DFT results

gas-phase addition of HI to MoO<sub>2</sub>I<sub>2</sub> to form MoO(OH)I<sub>3</sub> / ωB97X-D3(BJ) / Hirshfeld stockholder charge of the first reactant's molybdenum atom 0.75 e / length of the reacting H–I bond in the second reactant 1.61 Å / BO_Mayer(H–I) of the reacting bond in reactant 2 0.99
gas-phase reaction Mo(CO)5 + Si(OH)(CH3)(OSiH3)2 → MoH(OSi(CH3)(OSiH3)2)(CO)5, second reactant: a molecular model of a silanol beside a methyl; surface modeled: a low-k organosilicate / ωB97X-D3(BJ) / Hirshfeld stockholder charge of the first reactant's molybdenum atom 0.27 e / length of the reacting H–O bond in the second reactant 0.96 Å / BO_Mayer(H–O) of the reacting bond in reactant 2 0.93
gas-phase reaction MoO2Br2 + SiH3OH → MoO(OSiH3)(OH)Br2, second reactant: a molecular model of a lone silanol, in its smallest model; surface modeled: silica / ωB97X-D3(BJ) / Hirshfeld stockholder charge of the first reactant's molybdenum atom 0.83 e / length of the reacting H–O bond in the second reactant 0.96 Å / BO_Mayer(H–O) of the reacting bond in reactant 2 0.94
gas-phase reaction MoO2Br2 + Si(OH)3(Si(OH)3) → Mo(OSi(OH)3)2Br2, second reactant: a molecular model of an oxygen vacancy, which is an Si-Si bond; surface modeled: silica / ωB97X-D3(BJ) / Hirshfeld stockholder charge of the first reactant's molybdenum atom 0.83 e / Si–Si distance of the second reactant's reacting bond 2.32 Å / order of the reacting silicon-silicon bond in the second reactant from Mayer analysis 0.88 / Hirshfeld partial charge on Si at the reaction site of the second reactant 0.42 e
gas-phase addition of H<sub>2</sub>O to MoOF<sub>4</sub> to form Mo(OH)<sub>2</sub>F<sub>4</sub> / ωB97X-D3(BJ) / Hirshfeld stockholder charge of the first reactant's molybdenum atom 1.13 e / length of the reacting H–O bond in the second reactant 0.96 Å / BO_Mayer(H–O) of the reacting bond in reactant 2 1.00
homogeneous gas reaction in which Mo(CO)5 oxidatively adds CH3OH to afford MoH(CH3O)(CO)5 / ωB97X-D3(BJ) / Hirshfeld stockholder charge of the first reactant's molybdenum atom 0.27 e / length of the reacting O–H bond in the second reactant 0.96 Å / BO_Mayer(O–H) of the reacting bond in reactant 2 0.98 / Hirshfeld charge of the oxygen atom in the second reactant -0.26 e